Simulation summary

r2SCAN+rVV10 run on NiCp2 adsorbed on Ru(0001), with a quarter layer of O in hcp hollows (2×2), not dissociated, surface concentration 0.99E14 cm-2 (remark: partly dissociated, with a bond stretched by over 18%) finished: shortest bond from adsorbate C to surface Ru = 2.22 Å, shortest bond from adsorbate H to surface Ru = 2.02 Å, shortest bond from adsorbate Ni to surface O = 1.97 Å, largest change in Ni-C bond length on adsorption = 1.478 Å, largest change in C-C bond length on adsorption = -0.055 Å, largest change in C-H bond length on adsorption = 0.032 Å